ZnCN₂ (I4̄2d) was studied in an optimally tuned hybrid (PBE-based), where its tuned short-range exact-exchange mixing parameter equals 30.2 % and its Wannier spread Ω of the orbital used for tuning equals 1.20 Å². Ga₂GeO₅ (Pnnm) was studied in an optimally tuned hybrid (PBE-based), where its tuned short-range exact-exchange mixing parameter equals 27.0 % and its Wannier spread Ω of the orbital used for tuning equals 0.88 Å². Ga₂SiTe (I4̄2d) was studied in an optimally tuned hybrid (PBE-based), where its tuned short-range exact-exchange mixing parameter equals 23.0 % and its Wannier spread Ω of the orbital used for tuning equals 2.78 Å². Within an optimally tuned hybrid (PBE-based), PbSnTe2 (R-3m) is found to have a tuned short-range exact-exchange mixing parameter of 23.0 % and a Wannier spread Ω of the orbital used for tuning of 5.75 Å².